Calculated properties

hybrid DFT (HSE06) run on tetragonal Ge₃Se₅Sn₃Te [P4mm], -0.8% biaxial strain in the (001) plane finished: lattice constant a = 4.137 Å, lattice constant c = 17.96 Å, density = 5.923 g/cm³, mean distance to the nearest neighbour = 2.731 Å, shortest distance from Te to its first shell of neighbours = 2.827 Å, longest distance from Te to its first shell of neighbours = 3.279 Å
DFT (PBEsol) run on tetragonal Fe₃Ni₄W [I4/mmm], at 4 GPa finished: lattice constant a = 3.474 Å, lattice constant c = 14.50 Å, density = 11.12 g/cm³, mean distance to the nearest neighbour = 2.457 Å, shortest distance from W to its first shell of neighbours = 2.456 Å, longest distance from W to its first shell of neighbours = 2.539 Å